PET-OMat-S (machine-learned potential) run on BeS [Fm-3m] finished: energy difference ΔE with respect to the wurtzite phase = 549.7 meV atom⁻¹
r2SCAN meta-GGA run on rock-salt AlN finished: energy difference ΔE with respect to the wurtzite phase = 168.4 meV atom⁻¹